| crystal | system | theory | remark | result |
|---|---|---|---|---|
| (0001) face of beta-Si3N4 bearing 6.0 NH2 and 6.0 NH species per square nanometre | Hf atom (in H6HfN3; bonded to 3 N, and to 3 N of the surface) of the adsorbed product of the step N-HfCl(NH2)2* + NH3 → N-Hf(NH2)3* + HCl (earlier: HfCl4 binds at N-H and loses Cl as HCl, then NH3 replaces the grafted group's Cl with NH2, releasing HCl (twice)), coverage = 0.67/nm2 | r2SCAN+rVV10 | the product may have lower forms | shortest bond length Hf-N 2.09 Å; longest bond length Hf-N 2.11 Å; shortest bond length Hf-N (to the surface) 2.19 Å; longest bond length Hf-N (to the surface) 2.41 Å; height above the adsorbate-free surface's top heavy atom 0.8 Å |
| (101) surface of α-cristobalite SiO2 with a single-silanol density of 4.9 nm⁻² | Hf atom (in C7H20HfN3; bonded to 3 N, and to 2 O of the surface) of the adsorbed product of the step O-Hf(NEtMe)3* + MeNH2 → O-Hf(NHMe)(NEtMe)2* + HNEtMe (earlier: Hf(NEtMe)4 binds at O-H and loses NEtMe as HNEtMe), coverage = 0.61/nm2 | r2SCAN+rVV10 | the product may have lower forms | shortest bond length Hf-N 2.02 Å; longest bond length Hf-N 2.11 Å; shortest bond length Hf-O (to the surface) 1.98 Å; longest bond length Hf-O (to the surface) 2.51 Å; height above the adsorbate-free surface's top heavy atom 1.4 Å |